DFT results

Q: What does r²SCAN give for Al4SrBa (space group F-43m)?
A: The Drude plasma energy ħΩ_p is 4.83 eV, the root-mean-square Fermi velocity is 6.84 ×10⁵ m/s and the λ × ρ0 is 14.9 ×10⁻¹⁶ Ω m².

Q: What does r²SCAN+U give for MnTiV4O12 (space group C2)?
A: The mean atoms-in-molecules (AIM) charge on Mn is 1.61 e, the mean atoms-in-molecules (AIM) charge on Ti is 2.43 e, the mean atoms-in-molecules (AIM) charge on V is 2.26 e and the mean atoms-in-molecules (AIM) charge on O is -1.09 e.

Task: estimate the r²SCAN result for Zr2LaSi4 (space group Immm).
Answer: bandwidth of hyperbolic dispersion 0.00 eV and mean imaginary part of the interband dielectric function from 800 to 2500 nm 36

Task: estimate the r²SCAN+rVV10 shifted to the HSE06 gap result for C4H8N4 (space group P21/c).
Answer: RI at 589 nm (along b) 1.59, n(589 nm) at 25° from c 1.69 and refractive index at 589 nm in a direction 30° from the a axis 1.75

Q: What does r²SCAN give for Ag8Ga6Sn (space group R-3)?
A: The 4d orbital population per Ag atom (occupied states) is 9.8, the occupied Ag 4d band center relative to the Fermi level is -5.16 eV, the 4s orbital population per Ga atom (occupied states) is 1.3, the occupied Ga 4s band center relative to the Fermi level is -6.00 eV, the 4p orbital population per Ga atom (occupied states) is 2.2 and the occupied Ga 4p band center relative to the Fermi level is -3.65 eV.

Q: What does r²SCAN give for Pt4AgZn5 (space group P4/mmm)?
A: The ε2^inter(3 eV) is 9.6 and the ε2^inter(5 eV) is 6.2.

Q: What does r²SCAN give for IrLa2 (space group Pnma)?
A: The Fermi-level DOS projected onto La 5d orbitals (per eV per La atom) is 0.83, the Fermi-level DOS projected onto La 4f orbitals (per eV per La atom) is 0.086 and the Fermi-level DOS projected onto Ir 5d orbitals (per eV per Ir atom) is 0.24.

Q: What does r²SCAN give for Au4BaSi2 (space group Cmmm)?
A: The Drude plasma energy ħΩ_p is 5.21 eV, the root-mean-square Fermi velocity is 7.34 ×10⁵ m/s, the λ × ρ0 is 14.6 ×10⁻¹⁶ Ω m², the minimum unscreened plasma frequency is 5.03 eV, the max. plasma freq. is 5.33 eV and the electrical resistivity times electron mean free path (ρ·λ) for transport along the best axis is 14.1 ×10⁻¹⁶ Ω m².

Q: What does GW (G₀W₀@r²SCAN) give for magnesium aluminate spinel (space group Fd-3m)?
A: The theoretical bandgap energy is 8.74 eV.

Task: estimate the r²SCAN result for Zn4Rh2GeSi (space group P-6m2).
Answer: formation energy -0.38 eV per atom

Task: estimate the r²SCAN result for GaPdNb6 (space group Pm-3).
Answer: net magnetization 0.21 μB/atom

Q: What does r²SCAN+rVV10 give for Li3Tl3CdBr8 (space group R-3m)?
A: The mean atoms-in-molecules (AIM) charge on Li is 0.91 e, the mean atoms-in-molecules (AIM) charge on Tl is 0.67 e, the mean atoms-in-molecules (AIM) charge on Cd is 1.08 e and the mean atoms-in-molecules (AIM) charge on Br is -0.73 e.

Q: What does r²SCAN give for ZnSc2Y (space group Immm)?
A: The lightness in the CIE L*a*b* color space is 76, the a* is -2, the CIELAB b* (+ yellow, − blue) is 0.00 and the C*ab is 2.

Q: What does r²SCAN give for BiBaO2F (space group P21/m)?
A: The 2p orbital population per O atom (occupied states) is 5.1, the O 2p-band center vs. VBM (occupied states) is -1.80 eV, the 2p orbital population per F atom (occupied states) is 5.8 and the F 2p-band center vs. VBM (occupied states) is -2.92 eV.

Q: What does r²SCAN+rVV10 shifted to the HSE06 gap give for NpSc3Tl4Te8 (space group R-3m)?
A: The index of refraction at 589 nm for light polarized perpendicular to the c-axis is 3.46 and the refractive index at 589 nm for light polarized along c is 4.02.

Q: What does r²SCAN+rVV10 give for BiSn2S4 (space group R-3m)?
A: The formation energy is -0.39 eV per atom.